Simulation summary

With r²SCAN+rVV10, we obtain for a stack of two CrPSe₄ monolayers a normal stiffness K_n of 47.0 GPa/nm, a tangential stiffness of 17.4 GPa/nm and an interlayer gap d_gap (nucleus to nucleus) of 2.56 Å. Calculations on a stack of two MnSiTe₃ monolayers with r²SCAN+rVV10 yield a normal stiffness K_n of 41.4 GPa/nm, a tangential stiffness of 6.69 GPa/nm and an interlayer gap d_gap (nucleus to nucleus) of 3.37 Å. With r²SCAN+rVV10, we obtain for a stack of two SnBi₂S₄ monolayers a normal stiffness K_n of 36.6 GPa/nm, a tangential stiffness of 15.8 GPa/nm and an interlayer gap d_gap (nucleus to nucleus) of 2.77 Å. Calculations on bilayer ReSeS with r²SCAN+rVV10 yield a normal stiffness K_n of 54.2 GPa/nm, a tangential stiffness of 13.9 GPa/nm and an interlayer gap d_gap (nucleus to nucleus) of 2.61 Å. With r²SCAN+rVV10, we obtain for bilayer SnPHO3 (remark: this method failed a lab check: normal stiffness) a normal stiffness K_n of 67.3 GPa/nm. Calculations on a stack of two AgBiP₂Se₆ monolayers with r²SCAN+rVV10 yield a normal stiffness K_n of 40.9 GPa/nm, a tangential stiffness of 18.1 GPa/nm and an interlayer gap d_gap (nucleus to nucleus) of 3.08 Å. With r²SCAN+rVV10, we obtain for a stack of two Ta₂PtS₆ monolayers a normal stiffness K_n of 65.1 GPa/nm, a tangential stiffness of 26.5 GPa/nm and an interlayer gap d_gap (nucleus to nucleus) of 2.28 Å. Calculations on a stack of two TaSe₂ monolayers with r²SCAN+rVV10 yield a normal stiffness K_n of 67.2 GPa/nm, a tangential stiffness of 21.8 GPa/nm and an interlayer gap d_gap (nucleus to nucleus) of 3.10 Å. With r²SCAN+rVV10, we obtain for a stack of two GeAsSe monolayers (remark: this method failed a lab check: normal stiffness) a normal stiffness K_n of 44.5 GPa/nm. Calculations on a stack of two NbFeTe₄ monolayers with r²SCAN+rVV10 yield a normal stiffness K_n of 52.9 GPa/nm, a tangential stiffness of 19.3 GPa/nm and an interlayer gap d_gap (nucleus to nucleus) of 2.78 Å. With r²SCAN+rVV10, we obtain for a stack of two Sr₂CoO₂Br₂ monolayers (remark: this method failed a lab check: normal stiffness) a normal stiffness K_n of 48.0 GPa/nm. With r²SCAN+rVV10, we obtain for a stack of two TiSe₂ monolayers a normal stiffness K_n of 66.4 GPa/nm, a tangential stiffness of 22.3 GPa/nm and an interlayer gap d_gap (nucleus to nucleus) of 3.06 Å. With r²SCAN+rVV10, we obtain for a stack of two LiOH monolayers (remark: this method failed a lab check: normal stiffness) a normal stiffness K_n of 62.7 GPa/nm. With r²SCAN+rVV10, we obtain for the CdI₂ bilayer (space group No. 166) (remark: this method failed a lab check: normal stiffness) a normal stiffness K_n of 32.9 GPa/nm. Calculations on a stack of two Sb₂Te₂Se monolayers with r²SCAN+rVV10 yield a normal stiffness K_n of 36.8 GPa/nm, a tangential stiffness of 15.7 GPa/nm and an interlayer gap d_gap (nucleus to nucleus) of 3.12 Å. With r²SCAN+rVV10, we obtain for a stack of two PdSeS monolayers a normal stiffness K_n of 77.5 GPa/nm, a tangential stiffness of 22.6 GPa/nm and an interlayer gap d_gap (nucleus to nucleus) of 2.39 Å. With r²SCAN+rVV10, we obtain for a stack of two HfTe₂ monolayers a normal stiffness K_n of 52.5 GPa/nm, a tangential stiffness of 19.5 GPa/nm and an interlayer gap d_gap (nucleus to nucleus) of 3.29 Å. Calculations on a stack of two Cu₂Cl(OH)₃ monolayers with r²SCAN+rVV10 (remark: this method failed a lab check: normal stiffness) yield a normal stiffness K_n of 137 GPa/nm.